Calculated properties

According to RPBE on r2SCAN geometries, potassium diffusing by the vacancy mechanism in AuAl<sub>2</sub> intermetallic (space group Fm-3m) (substitutional on the Al site, paired with V_Al) (remark: the same calculation in r2SCAN missed its lab check; may not be converged with the cell's size) has an activation energy of diffusion at a fixed vacancy concentration of -0.22 eV.
At the DFT (r2SCAN) level, molybdenum diffusing by the vacancy mechanism in OsAl intermetallic (space group Pm-3m) (initial configuration Mo on Os site plus V(Os), ground-state pair has Mo shifted to the Al site) (remark: this method missed its lab check; an upper bound) shows an activation energy of diffusion at a fixed vacancy concentration of 2.63 eV.
According to RPBE on r2SCAN geometries, potassium diffusing by the vacancy mechanism in WC (tungsten carbide) (space group P-6m2) (substitutional on the W site, paired with V_W) (remark: the same calculation in r2SCAN missed its lab check; may not be converged with the cell's size) has an activation energy of diffusion at a fixed vacancy concentration of 1.81 eV.
According to optB86b-vdW on r2SCAN geometries, Y migration by the vacancy mechanism in ZrC (space group Fm-3m) (on Zr's site, paired with a vacancy of Zr) (remark: the same calculation in r2SCAN missed its lab check; a lower path may be missing) has an activation energy of diffusion at a fixed vacancy concentration of 4.25 eV.
At the RPBE on r2SCAN geometries level, hafnium diffusing by the vacancy mechanism in ZrN (zirconium nitride) (space group Fm-3m) (substitutional on the Zr site, paired with V_Zr) (remark: the same calculation in r2SCAN missed its lab check) shows an activation energy of diffusion at a fixed vacancy concentration of 4.19 eV.
At the DFT (r2SCAN) level, antimony diffusing by the vacancy mechanism in Pd<sub>2</sub>Si (palladium silicide) (space group P-62m) (substitutional on the Pd site, paired with V_Pd) (remark: this method missed its lab check; the whole cell distorts, so it may depend on the cell's size; an upper bound) shows an activation energy of diffusion at a fixed vacancy concentration of 0.86 eV.
At the RPBE on r2SCAN geometries level, cobalt diffusing by the vacancy mechanism in HfC (hafnium carbide) (space group Fm-3m) (substitutional on the Hf site, paired with V_Hf) (remark: the same calculation in r2SCAN missed its lab check; a lower path may be missing) shows an activation energy of diffusion at a fixed vacancy concentration of 2.27 eV.
At the DFT (r2SCAN) level, Ir migration by the vacancy mechanism in RuAl (space group Pm-3m) (on Ru's site, paired with a vacancy of Ru) (remark: this method missed its lab check) shows an activation energy of diffusion at a fixed vacancy concentration of 2.48 eV.